Calculated properties

r2SCAN, with a whole hole run on MnO₄₈Sc₂₃Y₈ (#1), element: Mn, hole: whole finished: first inflection point of the Mn K-edge with a full core hole = 6552.9 eV, Mn K-edge first-peak energy with a full core hole = 6560.0 eV, cross-section σ at the first manganese K-edge NEXAFS peak with a full 1s hole = 0.0553 Mb, position of the manganese K-edge absorption maximum in the full core-hole (FCH) approximation = 6560.0 eV